cubic V6SiAs [Pm-3], -1.5% uniaxial strain along [001], other dimensions held by SCAN -> calculated bandgap energy 0.00 eV
atokite (Pd3Sn) by DFT-PBE -> lowest optical phonon frequency at Γ (imaginary shown as negative) 101.9 cm⁻¹
rhombohedral La2PbSnO6 [R-3] by DFT-PBEsol -> cell volume per atom 15.9 Å3/atom
tetragonal Pt2Cu2Al [I4/mmm] by SevenNet-l3i5 (machine-learned potential) (remark: doubtful: it relaxed to a cell whose proportions differ from the given one's by over 8%) -> cell volume per atom 13.7 Å3/atom
rhombohedral In2Ga3P5 [R3m] by MACE-MPA-0 (machine-learned potential) -> lowest optical phonon frequency at Γ (imaginary shown as negative) 44.62 cm⁻¹
tetragonal MgZn2Te3 [P-4m2] by HSE06@PBE -> calculated bandgap energy 2.42 eV
orthorhombic NbW3O8 [Cmmm], +3% uniaxial strain along [001] by DFT-PBEsol (remark: doubtful: the cells may differ in a second way, such as a distortion that only some of them made, so their differences needn't come from the stated change) -> average transverse strain -0.908 %
GaAl2NP2 [P3m1] by DFT-PBE -> cell volume per atom 17.3 Å3/atom
ω-titanium, -0.5% uniaxial strain along [11-20] by GFN1-xTB (tight binding) (remark: without LO-TO splitting) -> highest Γ-point phonon frequency 283 cm⁻¹
monoclinic MnFeP2 [Cc] by DFT-PBEsol -> formation energy per atom -0.74 eV atom⁻¹
trigonal Ti3NbAl2C2 [P-3m1], P-3m1 order with 17% unlike pairs by DFT-PBE (remark: doubtful: it includes the strain energy of another functional's geometry) -> formation energy per atom -0.69 eV atom⁻¹
InGa3Al2N6 [Cm], +2% biaxial strain in the (001) plane, other dimensions held by PET-OMat-S+D3(BJ) (machine-learned potential) -> strain-induced change in total energy 11.52 meV/atom, mean in-plane stress (negative in compression) 7.457 GPa
tetragonal Al4P3As [I-42m] by DFT (LDA) -> transverse wave speed c_T in a polycrystalline solid 4.136 km/s, Debye temperature from elastic wave velocities 499.9 K
tetragonal TiCoCuAl [P4mm], -0.8% biaxial strain in the (001) plane by DFT-PBEsol -> out-of-plane strain normal to (001) 0.937 %
tetragonal Rb2PbSnI6 [P4/mmm] by HSE06@PBE -> calculated bandgap energy 1.30 eV
cubic SRO [Pm-3m], on the lattice of SrNbO3 by r²SCAN+rVV10 -> net magnetization 0.50 μ_B/atom [experiment: unstrained SrRuO3 (perovskite): saturation moment per atom 0.32 μB (approximate, ground state)]